Calculations on In3Ti2SnO6 [C2/m] with HSE (remark: doubtful: the cell isn't fully relaxed) yield a volume per atom of 15 Å³ per atom. With SevenNet-0+D3(BJ) (machine-learned potential), we obtain for TaVMo₂O₁₁ [R3m, rhombohedral] a volume per atom of 15 Å³ per atom.